DFT results

BaSi$_2$O$_2$N$_2$ (Pbcn) was studied in r2SCAN+rVV10, where its crystallographic density D$_x$ equals 4.59 g/cm3, its energy relative to competing phases equals -8 meV/atom and its cohesive energy E$_c$ equals 6.23 eV/atom.
Within DFT (r2SCAN), Be$_4$CdTe$_5$ (I-4) is found to have a crystallographic density D$_x$ of 5.26 g/cm3, an energy relative to competing phases of 26 meV/atom and a cohesive energy E$_c$ of 3.22 eV/atom.
Within DFT (r2SCAN), Co$_3$Nb$_2$Si Laves phase is found to have a crystallographic density D$_x$ of 8.58 g/cm3, an energy relative to competing phases of 32 meV/atom, a cohesive energy E$_c$ of 5.64 eV/atom and a N(E$_F$) of 0.97 per eV per atom.
Na$_2$GeSe$_3$ (P2$_1$/c) was studied in DFT (r2SCAN), where its crystallographic density D$_x$ equals 3.67 g/cm3, its energy relative to competing phases equals -6 meV/atom and its cohesive energy E$_c$ equals 3.17 eV/atom. Experiment gives Na2GeSe3 (monoclinic, second modification) a density of 3.72 g/cm³ (X-ray density).
Within DFT (r2SCAN), Ba2MnO4 (Pnma) is found to have a crystallographic density D$_x$ of 5.64 g/cm3, an energy relative to competing phases of 78 meV/atom and a cohesive energy E$_c$ of 5.27 eV/atom.
TiTe$_5$ (Cmcm) was studied in rev-vdW-DF2, where its crystallographic density D$_x$ equals 6.03 g/cm3, its energy relative to competing phases equals 9 meV/atom and its N(E$_F$) equals 0.21 per eV per atom.
HfSc$_{16}$Ge$_{15}$O$_{56}$ (R-3m) was studied in DFT (r2SCAN), where its crystallographic density D$_x$ equals 5.33 g/cm3, its energy relative to competing phases equals 21 meV/atom and its cohesive energy E$_c$ equals 6.09 eV/atom.
Within DFT (r2SCAN), calcite-type scandium orthoborate is found to have a crystallographic density D$_x$ of 3.44 g/cm3, an energy relative to competing phases of -18 meV/atom and a cohesive energy E$_c$ of 7.02 eV/atom. Measurements on ScBO3 (R-3c) find a density of 3.45 g/cm³ (calcite type).
Within DFT (r2SCAN), Al$_2$PdZr$_2$ (P4/mbm) is found to have a crystallographic density D$_x$ of 6.17 g/cm3, an energy relative to competing phases of 43 meV/atom, a cohesive energy E$_c$ of 5.20 eV/atom and a N(E$_F$) of 0.33 per eV per atom.
GdNi2Sn (Fm-3m) was studied in DFT (r2SCAN), where its crystallographic density D$_x$ equals 9.61 g/cm3, its energy relative to competing phases equals 118 meV/atom, its cohesive energy E$_c$ equals 4.53 eV/atom and its N(E$_F$) equals 0.77 per eV per atom.
GaZnON (Pmc2$_1$) was studied in DFT (r2SCAN), where its crystallographic density D$_x$ equals 5.89 g/cm3, its energy relative to competing phases equals 42 meV/atom and its cohesive energy E$_c$ equals 4.10 eV/atom.
Within r2SCAN+rVV10, Pr$_3$Si$_2$S$_8$Cl (C2/c) is found to have a crystallographic density D$_x$ of 3.92 g/cm3 and an energy relative to competing phases of -9 meV/atom. As measured, Pr3Si2S8Cl (C2/c) has a density of 3.972 g/cm³ (single crystal, X-ray density).
ZnAl10O16 (Cm) was studied in DFT (r2SCAN), where its crystallographic density D$_x$ equals 3.91 g/cm3, its energy relative to competing phases equals 70 meV/atom and its cohesive energy E$_c$ equals 6.20 eV/atom.
MnCu$_{15}$Lu$_{16}$O$_{48}$ (P1) was studied in r2SCAN+U, where its crystallographic density D$_x$ equals 8.79 g/cm3 and its energy relative to competing phases equals 75 meV/atom.
Within rev-vdW-DF2, Sr2PtZn (R3m) is found to have a crystallographic density D$_x$ of 5.60 g/cm3, an energy relative to competing phases of 25 meV/atom and a N(E$_F$) of 0.55 per eV per atom.
CuCo$_8$Zr$_3$ (R-3m) was studied in DFT (r2SCAN), where its crystallographic density D$_x$ equals 8.34 g/cm3, its energy relative to competing phases equals 56 meV/atom, its cohesive energy E$_c$ equals 5.06 eV/atom and its N(E$_F$) equals 0.91 per eV per atom.
Within DFT (r2SCAN), Mo$_8$CdEu$_4$Cs$_3$O$_{32}$ (P1) is found to have a crystallographic density D$_x$ of 5.09 g/cm3, an energy relative to competing phases of 8 meV/atom, a cohesive energy E$_c$ of 5.53 eV/atom and a N(E$_F$) of 0.33 per eV per atom.
half-Heusler TiFeTe was studied in r2SCAN+rVV10, where its crystallographic density D$_x$ equals 7.77 g/cm3 and its cohesive energy E$_c$ equals 4.55 eV/atom.
Within r2SCANh, Ba$_{24}$Ge$_7$O$_{40}$P (I-4m2) is found to have a crystallographic density D$_x$ of 6.01 g/cm3 and an energy relative to competing phases of 31 meV/atom.
Within DFT (r2SCAN), TiZr$_3$C$_4$ (Cmmm) is found to have a crystallographic density D$_x$ of 6.20 g/cm3, an energy relative to competing phases of 56 meV/atom, a cohesive energy E$_c$ of 7.47 eV/atom and a N(E$_F$) of 0.13 per eV per atom.
Within r2SCAN+U, V$_2$ScO$_6$ (P2$_1$/m) is found to have a crystallographic density D$_x$ of 3.59 g/cm3 and an energy relative to competing phases of 47 meV/atom.
Within DFT (r2SCAN), Ta$_{54}$B (P4/mmm) (treated as non-magnetic) is found to have a crystallographic density D$_x$ of 16.49 g/cm3, a cohesive energy E$_c$ of 7.93 eV/atom and a N(E$_F$) of 1.166 per eV per atom.
GaPd$_3$Li$_4$ (Im-3m) was studied in DFT (r2SCAN), where its crystallographic density D$_x$ equals 6.63 g/cm3, its energy relative to competing phases equals 90 meV/atom, its cohesive energy E$_c$ equals 3.09 eV/atom and its N(E$_F$) equals 0.28 per eV per atom.
Within DFT (r2SCAN), PtPd$_3$Rb$_2$O$_6$ (R-3m) is found to have a crystallographic density D$_x$ of 6.08 g/cm3, an energy relative to competing phases of -28 meV/atom and a cohesive energy E$_c$ of 3.96 eV/atom.
In$_5$Pd$_7$ (C2/m) was studied in DFT (r2SCAN), where its crystallographic density D$_x$ equals 10.26 g/cm3, its energy relative to competing phases equals 96 meV/atom, its cohesive energy E$_c$ equals 3.87 eV/atom and its N(E$_F$) equals 0.34 per eV per atom.
Within r2SCAN+rVV10, Mg(OH)F (Pnma) is found to have a crystallographic density D$_x$ of 2.83 g/cm3, an energy relative to competing phases of -5 meV/atom and a cohesive energy E$_c$ of 4.63 eV/atom. As measured, Mg(OH)F (phase not stated) has a density of 2.743 g/cm³ (X-ray density, X-ray cell volume).
Within r2SCAN+rVV10, RbSb$_2$Se$_4$ (P-1) is found to have a crystallographic density D$_x$ of 5.08 g/cm3, an energy relative to competing phases of -15 meV/atom and a cohesive energy E$_c$ of 3.04 eV/atom.
Within r2SCAN+rVV10, moncheite (platinum ditelluride) is found to have a crystallographic density D$_x$ of 9.97 g/cm3, an energy relative to competing phases of -80 meV/atom, a cohesive energy E$_c$ of 4.14 eV/atom and a N(E$_F$) of 0.40 per eV per atom. Experimentally, PtTe2 (P-3m1) has a density of 10.16 g/cm³ (moncheite).
NbTe$_3$ (Cmcm) was studied in optB86b-vdW, where its crystallographic density D$_x$ equals 7.49 g/cm3, its energy relative to competing phases equals 2 meV/atom and its N(E$_F$) equals 0.48 per eV per atom.
Within r2SCAN+rVV10, PtCs$_2$Se$_2$ (Immm) is found to have a crystallographic density D$_x$ of 6.52 g/cm3, an energy relative to competing phases of -72 meV/atom and a cohesive energy E$_c$ of 3.70 eV/atom.
Within DFT (r2SCAN), Ir$_3$Pr$_2$Ge$_5$ (Ibam) is found to have a crystallographic density D$_x$ of 10.86 g/cm3, an energy relative to competing phases of -29 meV/atom and a N(E$_F$) of 0.35 per eV per atom.
Hg4Te3S (P-4m2) was studied in r2SCAN+rVV10, where its crystallographic density D$_x$ equals 7.82 g/cm3, its energy relative to competing phases equals 30 meV/atom, its cohesive energy E$_c$ equals 1.82 eV/atom and its N(E$_F$) equals 0.01 per eV per atom.